Simulation summary

With r²SCAN+rVV10, we obtain for 2H-WS2 (P63/mmc) substitutionally doped with chlorine to 7.7×10²⁰ cm⁻³ (2.08% of the sulfur sites) (bulk layered crystal, periodic array of neutral dopants, at the undoped r2SCAN+rVV10 lattice, site symmetry 3m) (remark: not checked against measurements) a mean NN distance d_NN of Cl of 2.509 Å, a Cl offset from the regular lattice position of 0.10 Å and a mean bond distance between the atom to be replaced and its first neighbours in the perfect host crystal of 2.409 Å.
With r2SCAN, we obtain for heavily doped β-Ga2O3 (C2/m) in which Cl occupies 1.11% of the O positions (N_Cl = 6.3×10²⁰ cm⁻³) (periodic array of neutral dopants, site beside 3 Ga (1 of them tetrahedral), at the undoped r2SCAN lattice, site symmetry m) (remark: not checked against measurements) a mean NN distance d_NN of Cl of 2.351 Å, a minimum nearest-neighbour distance of Cl of 2.285 Å, a length of the longest bond between chlorine and its nearest neighbours of 2.384 Å, a Cl offset from the regular lattice position of 0.36 Å and a mean bond distance between the atom to be replaced and its first neighbours in the perfect host crystal of 1.909 Å.